Computed values

Calculations on the surface reaction between RuCl2(CO)3* and AlH3* giving RuCl(CO)3* and AlH3Cl* on ruthenium (0001) with rev-vdW-DF2 (remark: this method puts whole depositions too far uphill) yield a surface reaction energy ΔE, each adsorbate in its own cell of -1.21 eV.

With RPBE//rev-vdW-DF2, we obtain for SiHOH(ads) → OH(ads) + SiH(ads) on Mo(111) (remark: not checked against measurements) a surface reaction energy ΔE, each adsorbate in its own cell of -0.28 eV.